| crystal | theory | remark | result |
|---|---|---|---|
| tetragonal ZnGeAs<sub>2</sub>(101)/hexagonal WS<sub>2</sub>(0001) interface | r2SCAN+rVV10 with HSE06 band edges | - | valence band discontinuity ΔE<sub>v</sub> (positive if higher in the film) 0.55 eV; conduction band discontinuity ΔE<sub>c</sub> (positive if higher in the film) 0.06 eV |
| amorphous Ta0.7Ti0.3O2.35 on monolayer MoS2 | r2SCAN with hybrid band edges | a learned potential made the glass; this method failed its lab check | conduction band offset (insulator relative to the semiconductor) 0.908 eV; valence band offset (barrier for holes) 2.202 eV |